First-principles data

Crystal & Symmetry & Theory & Volume [Å³ per atom] \\
\hline
Lu$_{4}$N$_{2}$S$_{2}$Se & No. 12 & r²SCAN+D3(BJ) & 20.0 \\
HfPbSe$_{3}$Te & No. 156 & rVV10 & 28.7 \\
BaPtSiZn$_{2}$ & No. 107 & HSEsol+SOC & 20.1 \\
Bi2Si2O7 & C2/m & SevenNet-l3i5 (machine-learned potential) & 14.4 \\